## amorphous mixed oxide of indium, gallium and zinc in the atomic proportions 3:1:1, O atom (bonded to 4 In; 3.08 Å from the defect) at an O vacancy (charge 0; the missing O was bonded to 1 In and 2 Ga; nearest metals Ga at 1.6 Å, In at 1.7 Å, Ga at 2.4 Å, Zn at 2.6 Å and In at 3.4 Å)
r2SCAN results
remark: not checked against measurements; a learned potential made the glass; with the core hole its sign may differ
initial-state O 1s binding-energy shift (relative to its element's mean in the defect-free film): -0.21 eV
initial-state O 1s binding-energy shift (relative to the same atom without the defect): 0.05 eV